Simulation summary

Q: What does DFT-HSE06 give for Hf3Fe2Ni (P4/mmm)?
A: The computed band gap is 0.00 eV.

Q: What does DFT-PBEsol give for CdNbPd2 (P4/mmm, No. 123) (remark: without LO-TO splitting)?
A: The highest-frequency Γ mode without LO–TO splitting is 223 cm⁻¹.